Simulation summary

* Pb4Sn4S4TeSe3 (Cm): DFT (PBEsol) calculated band gap 0.00 eV